DFT results

1. Bi₂MoO₆ (Aea2): derived from perturbation theory for the dielectric response (r2SCAN) highest principal index of refraction 2.47, largest principal Born effective charge of Mo 7.92 e
2. MoO2Br2 (Cc): derived from perturbation theory for the dielectric response (r2SCAN) highest principal index of refraction 2.44, largest principal Born effective charge of Mo 6.99 e
3. PbGeSe2 (R3m): derived from perturbation theory for the dielectric response (r2SCAN) highest principal index of refraction 4.83, average Born effective charge of Pb 4.81 e
4. NaPb₂SbTe₄ (Cmmm): derived from perturbation theory for the dielectric response (r2SCAN) highest principal index of refraction 4.50, average Born effective charge of Sb 5.27 e